ferroelectric t-PbZr$_{0.5}$Ti$_{0.5}$O$_3$(001) (P4mm) between (001)-oriented vanadium plates with no voltage across them, 17 cation planes thick, ending in PbO, ordered alloy, bcc V strained to fit the film, single domain, planes counted from the interface that the polarization points away from | r2SCAN+rVV10 (remark: not checked against measurements; the electrode is strained by up to 5.3%; an interface reacted) | polar cation–anion off-centring along the film normal in cation layer 13 0.47 Å | polar cation–anion off-centring along the film normal in cation layer 14 0.36 Å | polar cation–anion off-centring along the film normal in cation layer 15 0.43 Å | polar cation–anion off-centring along the film normal in cation layer 16 0.39 Å | polar cation–anion off-centring along the film normal in cation layer 17 0.20 Å
ferroelectric t-PbZr$_{0.5}$Ti$_{0.5}$O$_3$(001) (P4mm) between (001)-oriented chromium plates with no voltage across them, 17 cation planes thick, ending in PbO, ordered alloy, bcc Cr strained to fit the film, abrupt single-domain model, planes counted from the interface that the polarization points away from | r2SCAN+rVV10 (remark: not checked against measurements) | polar cation–anion off-centring along the film normal in cation layer 13 0.49 Å | polar cation–anion off-centring along the film normal in cation layer 14 0.37 Å | polar cation–anion off-centring along the film normal in cation layer 15 0.44 Å | polar cation–anion off-centring along the film normal in cation layer 16 0.43 Å | polar cation–anion off-centring along the film normal in cation layer 17 0.02 Å
a shorted capacitor of tetragonal (P4mm) BaTiO3 (001) between Pt(001) electrodes, 17 cation planes thick, ending in BaO, fcc Pt strained to fit the film, abrupt single-domain model, with La in place of all the outermost cations at its top interface, polarized away from the top interface, reached by spontaneous reversal from the opposite polarity, planes counted from the interface that the polarization points away from | r2SCAN+rVV10 (remark: not checked against measurements) | polar cation–anion off-centring along the film normal in cation layer 13 0.14 Å | polar cation–anion off-centring along the film normal in cation layer 14 0.15 Å | polar cation–anion off-centring along the film normal in cation layer 15 0.14 Å | polar cation–anion off-centring along the film normal in cation layer 16 0.14 Å | polar cation–anion off-centring along the film normal in cation layer 17 0.16 Å